DFT results

Calculations on CsAgCl2 (Pmmm) with DFT (r2SCAN) yield a crystallographic density D_x of 4.16 g/cm^3 and an E_coh of 2.95 eV atom⁻¹.
With hybrid DFT (HSE06), we obtain for SrAl2Te4 (I422) a net magnetization of 0.0 Bohr magnetons per atom.
With DFT (r2SCAN), we obtain for La3Gd5Mg4Ni6 (Cm) a formation energy per atom of -0.2 eV atom⁻¹.
Calculations on La2NiVO6 (P21/c) with DFT (r2SCAN) (remark: the magnetic order is undecided) yield a max. atomic moment of 1.61 μB, a magnetic polarization J of 0.29 T and an energy gain of the FM state over the most stable alternative spin configuration of 0.0 meV per magnetic atom.